Calculated properties

formula  symmetry  case  functional  remark  result
TaZrSi  P4/nmm, tetragonal  neutral B_i, 24-atom cell  optPBE-vdW  -  density of states within about 0.4 eV of the Fermi level 0.438 states/eV per atom
AgY5  P4/mmm, tetragonal  -  BLYP  doubtful: it includes the strain energy of another functional's geometry  energy of formation -0.10 eV/atom
Co2Pd3  R-3m  -  DFT (PBEsol)  -  bulk modulus 213 GPa
NiCo  Pnma, orthorhombic  (001)-oriented surface, 9.9 Å film  hybrid DFT (HSE06)  -  calculated band gap 0.00 eV
Ba3LaAu4  P4/mmm  Ga substituting for Au (8-fold site), 1 in 16  DFT (PBEsol)  -  density of states within about 0.4 eV of the Fermi level 0.722 states/eV per atom
Ir2LaGe2  P4/nmm, tetragonal  (100)-oriented surface, 6.4 Å film  optB88-vdW  -  work function 4.09 eV
Cu3Ti  Pm-3m, cubic  -  DFT (r2SCAN)  -  net moment 0.41 μB/atom
BiCo3La3  P6_3/m, hexagonal  -  DFT (PBEsol)  -  lowest optical phonon at the zone centre (negative if imaginary) -56.90 cm⁻¹
In3Ga2As2Sb3  I-4m2  (100) surface, 4.4 Å film  hybrid DFT (HSE06)  -  calculated band gap 1.01 eV
AlGa4P2As3  Imm2, orthorhombic  Ge_As (site 2 of 3), 1 in 15  hybrid DFT (HSE06)  doubtful: it includes the strain energy of another functional's geometry  substitution energy 2.19 eV
inverse Heusler CoMn2Ge  -  -  DFT (PBEsol)  doubtful  density of states within about 0.2 eV of the Fermi level 0.837 states/eV per atom; mean Fermi velocity 1.237 10⁵ m/s; spin polarisation near the Fermi level 97.01 %; largest spin moment on one atom 2.651 μB
K2CuO2  I4/mmm  (110) surface, 10.9 Å film  hybrid DFT (HSE06)  -  calculated band gap 1.77 eV